Simulation summary

r2SCAN+SOC gives CdO6Sr2W (P21/c) a valence spin splitting of 0.00 meV, a valence spin splitting coefficient α of 0.00 eV Å, a conduction spin splitting of 0.00 meV and a conduction spin splitting coefficient α of 0.00 eV Å.
r2SCAN+SOC gives BeGeLi2S4 (I-4) a valence spin splitting of 0.00 meV, a valence spin splitting coefficient α of 0.06 eV Å and a conduction spin splitting of 0.00 meV.